Computed values

We ran DFT-PBE on a neutral Y vacancy (site 1 of 2) in Y2TaNbO8 [C2] (24-atom cell) (remark: doubtful: the moment doesn't fit the electron count, so bands are partly filled on this k-mesh) and found that its net spin moment of the cell is 1.681 μB and its largest spin moment on one atom is 0.189 μB. We ran LAK on a neutral Nb antisite on the Pb site in NbAlPb2O6 [#6] (30-atom supercell) (remark: doubtful: the moment doesn't fit the electron count, so bands are partly filled on this k-mesh) and found that its net spin moment of the cell is 2.167 μB and its largest spin moment on one atom is 1.639 μB. We ran DFT (LDA) on a neutral Ga antisite on the As site (next to 1 Al, 2 Ga and 1 In) in AlGa3InAs5 [#1] (30-atom supercell) and found that its net spin moment of the cell is 0.000 μB and its largest spin moment on one atom is 0.000 μB. When a neutral missing As atom (next to 4 In) in GaInAs2 [#156] (32-atom supercell) is calculated with DFT-PBEsol (remark: doubtful), the net spin moment of the cell is 0.223 μB and the largest spin moment on one atom is 0.022 μB. When a neutral Ga vacancy (site 2 of 3) in AlGa3N4 [P3m1] (32-atom cell) is calculated with DFT-r2SCAN, the net spin moment of the cell is 3 μB and the largest spin moment on one atom is 0.582 μB. When Ni substituting for Cd in LiPt6Cd [P4/mmm] (1 in 4) is calculated with DFT-PBEsol (remark: doubtful), the net spin moment of the cell is 0.198 μB and the largest spin moment on one atom is 0.150 μB. When a neutral Mg vacancy in MgZn2O3 [P21] (24-atom cell) is calculated with DFT-PBEsol, the net spin moment of the cell is 2 μB and the largest spin moment on one atom is 0.407 μB. When Ti on the Al site (site 1 of 2) in Al2GaInSe6 [#1] (doped with 25% titanium) is calculated with PW91, the net spin moment of the cell is 0.998 μB and the largest spin moment on one atom is 0.740 μB. When B on the Si site (site 2 of 2) in alpha-trisilicon tetranitride (substituted fraction x = 1/12) is calculated with DFT (LDA) (remark: doubtful), the net spin moment of the cell is 0.335 μB and the largest spin moment on one atom is 0.045 μB. We ran DFT-r2SCAN on N on the O site (site 3 of 3) in silicon(IV) oxide [#46] (doped with 12.5% nitrogen) and found that its net spin moment of the cell is 1 μB and its largest spin moment on one atom is 0.577 μB. When a neutral missing N atom (site 1 of 8) in Al3Ga4ScN8 [#6] (32-atom supercell) is calculated with DFT-PBEsol, the net spin moment of the cell is 0.948 μB and the largest spin moment on one atom is 0.123 μB. We ran LAK on a neutral missing Al atom (site 1 of 2) in Al2GaInO6 [#146] (40-atom supercell) and found that its net spin moment of the cell is 3 μB and its largest spin moment on one atom is 0.469 μB. When a neutral missing In atom in GaInO3 [#161] (40-atom supercell) is calculated with DFT (LDA), the net spin moment of the cell is 3 μB and the largest spin moment on one atom is 0.340 μB. We ran DFT-PBE on Se on the Br site in a sheet of Ge2PBr (substituted fraction x = 1/8) (remark: doubtful) and found that its net spin moment of the cell is 0.320 μB and its largest spin moment on one atom is 0.027 μB. We ran revPBE on vanadium on the Si site in Ge2SiN4 [#122] (substituted fraction x = 1/4) and found that its net spin moment of the cell is 1 μB and its largest spin moment on one atom is 0.892 μB. When a neutral Ca vacancy in rutile-type CaBr2 [P42/mnm] (24-atom cell) is calculated with DFT-r2SCAN, the net spin moment of the cell is 1.944 μB and the largest spin moment on one atom is 0.178 μB. When Pt on the Ni site (next to 8 Ni and 4 Si) in GaNi6Si [#123] (doped with 16.7% platinum) is calculated with DFT-r2SCAN, the net spin moment of the cell is 1.311 μB and the largest spin moment on one atom is 0.335 μB. We ran DFT-PBEsol on a neutral missing Sn atom in SnZrBa2O6 [#225] (40-atom supercell) (remark: doubtful: the moment doesn't fit the electron count, so bands are partly filled on this k-mesh) and found that its net spin moment of the cell is 3.333 μB and its largest spin moment on one atom is 0.432 μB. When Mn on the Li site in lithium bisulfide [#26] (doped with 12.5% manganese) is calculated with DFT-PBE, the net spin moment of the cell is 4 μB and the largest spin moment on one atom is 3.545 μB. We ran DFT (LDA) on Sb on the Se site (site 1 of 2) in MoW3S4Se4 [#25] (substituted fraction x = 1/8) (remark: doubtful) and found that its net spin moment of the cell is 0.325 μB and its largest spin moment on one atom is 0.078 μB. When a neutral missing As atom in aluminium arsenide [#36] (biaxially strained by -1% in the (10-10) plane, cell of 32 atoms) is calculated with DFT-PBE, the net spin moment of the cell is 1 μB and the largest spin moment on one atom is 0.230 μB. When Si on the N site (site 1 of 3) in Al4N3P [#6] (1 in every 12, with +1.5% equibiaxial strain parallel to (001) in the ordered crystal's frame) is calculated with r²SCAN+rVV10 (remark: doubtful: the moment doesn't fit the electron count, so bands are partly filled on this k-mesh), the net spin moment of the cell is 0.630 μB and the largest spin moment on one atom is 0.104 μB. We ran rSCAN on C on the N site (site 2 of 6) in InScYN3 [#8] (substituted fraction x = 1/12) and found that its net spin moment of the cell is 1 μB and its largest spin moment on one atom is 0.267 μB. When I substituting for Te (site 4 of 4) in Sc4GeTe7 [P-3m1] (1 in 21) is calculated with r²SCAN+rVV10 (remark: doubtful: the moment doesn't fit the electron count, so bands are partly filled on this k-mesh), the net spin moment of the cell is 0.625 μB and the largest spin moment on one atom is 0.065 μB.